Simulation summary

K2TaCl4F2 (C2/m) was studied in r²SCAN+rVV10, where its convex hull distance ΔE$_{hull}$ equals 16 meV/atom, its E$_{coh}$ equals 4.35 eV per atom, its mass density equals 3.48 g cm⁻³ and its formation energy per atom including spin-orbit coupling equals -2.435 eV per atom.
When MnSO4 (α, Cmcm) is measured, the density is 3.47 g/cm³ (X-ray density, from lattice constants). Within r²SCAN+U, MnSO4 (Pmn21) is found to have a convex hull distance ΔE$_{hull}$ of 11 meV/atom and a mass density of 3.61 g cm⁻³.